Simulation summary

2H-moly disulfide in P63/mmc, titanium–hydrogen complex (Ti_Mo–H_i), 2H polytype, at the measured lattice, charge -1, Cs symmetry, atom: the defect's H, with 1 S as neighbours by r2SCAN meta-GGA (remark: the structure may be metastable in r2SCAN) → on-site force constant along the stiffest axis (all other atoms fixed) 23.1 eV/Å², intermediate principal value of the onsite force-constant tensor Φii (all other atoms clamped) 1.03 eV/Å², lowest eigenvalue of the single-atom Hessian (all other atoms frozen) 0.92 eV/Å², H − D isotopic difference in harmonic zero-point vibrational energy (ZPVE) 63 meV
indium monophosphide, beryllium–magnesium complex (Be_In–Mg_In), charge 0, Cs symmetry, atom: the defect's Be, with 4 P as neighbours by r2SCAN meta-GGA (remark: the defect has a further local mode, which wasn't calculated; further local modes may be missing) → on-site force constant along the stiffest axis (all other atoms fixed) 9.05 eV/Å², intermediate principal value of the onsite force-constant tensor Φii (all other atoms clamped) 8.17 eV/Å², lowest eigenvalue of the single-atom Hessian (all other atoms frozen) 3.24 eV/Å²